With r²SCAN, we obtain for AgBiOSe (P4/nmm) ((110) plane strained biaxially by +3%) a lowest q = 0 optical phonon frequency ν_opt (minus sign if imaginary) of -39.65 cm-1. With r²SCAN, we obtain for wurtzite ZnSe (P63mc) (-4.5% biaxial strain in the (10-10) plane, other dimensions held) a lowest q = 0 optical phonon frequency ν_opt (minus sign if imaginary) of 42.23 cm-1, an average high-frequency dielectric constant of 6.274 and a n_∞ (orientational average) of 2.505. When unstrained ZnSe (F-43m) is measured, the refractive index is 2.61 (at 600 nm, CVD material). When unstrained ZnSe (zincblende, F-43m) is measured, the electronic permittivity is 6.2 (300 K). With GGA-PBEsol, we obtain for CsKPdGe2 (P-6m2) a lowest q = 0 optical phonon frequency ν_opt (minus sign if imaginary) of 21.85 cm-1. With GGA-PBEsol, we obtain for Al4As3GaSb2 (R3m) a lowest q = 0 optical phonon frequency ν_opt (minus sign if imaginary) of 37.19 cm-1. Calculations on AsTi6 (P-31m) with r²SCAN yield a lowest q = 0 optical phonon frequency ν_opt (minus sign if imaginary) of 26.08 cm-1. Calculations on PdPtZnZr (Imm2) (at the lattice parameters of ZrPtNiZn) with HSEsol yield a lowest q = 0 optical phonon frequency ν_opt (minus sign if imaginary) of 110.1 cm-1. Calculations on Mg4HgO5 (I4/m) with SevenNet-0 (machine-learned potential) yield a lowest q = 0 optical phonon frequency ν_opt (minus sign if imaginary) of 103.8 cm-1. With GGA-PBEsol, we obtain for orthorhombic barium disilicide ((010) plane strained biaxially by -0.8%) a lowest q = 0 optical phonon frequency ν_opt (minus sign if imaginary) of 53.90 cm-1. Calculations on BaPdPbSi2 (I4mm) (on the lattice of BaPdGeSi2) with HSE yield a lowest q = 0 optical phonon frequency ν_opt (minus sign if imaginary) of 61.39 cm-1. With PET-OMat-S (machine-learned potential), we obtain for Nb3Ta4 (I4/mmm) a lowest q = 0 optical phonon frequency ν_opt (minus sign if imaginary) of 32.12 cm-1. Calculations on PtRh4Ti (F-43m) with GGA-PBEsol yield a lowest q = 0 optical phonon frequency ν_opt (minus sign if imaginary) of -133.0 cm-1. With HSE, we obtain for IrNb4 (I4/m) a lowest q = 0 optical phonon frequency ν_opt (minus sign if imaginary) of 113.7 cm-1. With GGA-PBEsol, we obtain for Al4IrSi2Y (P4/mmm) a lowest q = 0 optical phonon frequency ν_opt (minus sign if imaginary) of 43.92 cm-1. Calculations on Al2Hg (Fm-3m) (at the lattice parameters of AuAl2) with r²SCAN yield a lowest q = 0 optical phonon frequency ν_opt (minus sign if imaginary) of 251.7 cm-1. With GGA-PBEsol, we obtain for hexagonal lithium iodide a lowest q = 0 optical phonon frequency ν_opt (minus sign if imaginary) of 29.18 cm-1. With GGA-PBEsol, we obtain for RbScTe2 (P6_3/mmc) ((0001) plane strained biaxially by -0.8%) a lowest q = 0 optical phonon frequency ν_opt (minus sign if imaginary) of 32.28 cm-1. Calculations on NaS2Sc (P-3m1) with PET-OMat-S+D3(BJ) (machine-learned potential) yield a lowest q = 0 optical phonon frequency ν_opt (minus sign if imaginary) of 130.5 cm-1, an orientation-averaged phonon thermal conductivity at 300 K of 7.105 W/(m·K), a κ_L (⊥ c, 300 K) of 8.904 W/(m·K), a lattice thermal conductivity in the c direction at 300 K of 3.506 W/(m·K) and a directionally averaged lattice thermal conductivity at 300 K without isotope scattering of 7.130 W/(m·K). Calculations on vanadium(V) oxide (V2O5) (P-1) (under uniaxial strain of +2% in the [100] direction) with rVV10 yield a lowest q = 0 optical phonon frequency ν_opt (minus sign if imaginary) of 72.60 cm-1. Calculations on aluminum niobate (AlNbO4) (I-4m2) (initially of Imm2 symmetry) with r²SCAN yield a lowest q = 0 optical phonon frequency ν_opt (minus sign if imaginary) of 175.0 cm-1, an average high-frequency dielectric constant of 4.539, a n_∞ (orientational average) of 2.130 and a n_e − n_o of 0.009. Calculations on InPdPt (C2/m) with HSE yield a lowest q = 0 optical phonon frequency ν_opt (minus sign if imaginary) of 71.20 cm-1. With GGA-PBEsol, we obtain for Ga2MnNi3 (P-3m1) a lowest q = 0 optical phonon frequency ν_opt (minus sign if imaginary) of 97.45 cm-1. Calculations on CuIr2Rh (P4mm) with GGA-PBEsol yield a lowest q = 0 optical phonon frequency ν_opt (minus sign if imaginary) of 126.3 cm-1, a phonon-limited basal-plane resistivity at 300 K of 6.333 μΩ·cm, a phonon-induced electrical resistivity in the c direction at 300 K of 7.442 μΩ·cm, a λ_e-ph of 0.242 and a 300 K electron mean free path of 11.16 nm. Calculations on AgSe2Tl (R-3m) with HSE yield a lowest q = 0 optical phonon frequency ν_opt (minus sign if imaginary) of -66.04 cm-1. With DFT-LDA, we obtain for InSiS3 (P-31m) (+1% biaxial strain in the (0001) plane, other dimensions held) a lowest q = 0 optical phonon frequency ν_opt (minus sign if imaginary) of 51.40 cm-1. Calculations on As3Ga3NSb (Pm) with MACE-MPA-0 (machine-learned potential) (remark: doubtful: it relaxed to a cell whose proportions differ from the given one's by over 8%) yield a lowest q = 0 optical phonon frequency ν_opt (minus sign if imaginary) of 38.43 cm-1. With r2SCAN+rVV10, we obtain for HfS2Te2W (P3m1) a lowest q = 0 optical phonon frequency ν_opt (minus sign if imaginary) of 19.94 cm-1. With WC, we obtain for SSc2 (P-3m1) (under uniaxial strain of +1.2% in the [1-100] direction) a lowest q = 0 optical phonon frequency ν_opt (minus sign if imaginary) of 178.1 cm-1. With MACE-MPA-0 (machine-learned potential), we obtain for Pb2SeSn2Te3 (R3m) ((0001) plane strained biaxially by -1%) a lowest q = 0 optical phonon frequency ν_opt (minus sign if imaginary) of 35.56 cm-1. With r2SCAN+D3(BJ), we obtain for GeInSSb (P3m1) a lowest q = 0 optical phonon frequency ν_opt (minus sign if imaginary) of 43.75 cm-1. Calculations on Co2GeS4 (I-42m) (on the lattice of Mn2GeS4) with PET-OMat-S (machine-learned potential) (remark: doubtful: it relaxed to a cell whose proportions differ from the given one's by over 8%) yield a lowest q = 0 optical phonon frequency ν_opt (minus sign if imaginary) of 100.7 cm-1. Calculations on ordered Rb0.5K0.5O (C2/c) (under uniaxial strain of +0.75% in the [001] direction) with HSE yield a lowest q = 0 optical phonon frequency ν_opt (minus sign if imaginary) of 62.54 cm-1. Calculations on Cl4MoOTl (C2) ((100)-plane biaxial strain: +1.5%, cell clamped out of plane) with rVV10 yield a lowest q = 0 optical phonon frequency ν_opt (minus sign if imaginary) of 28.01 cm-1.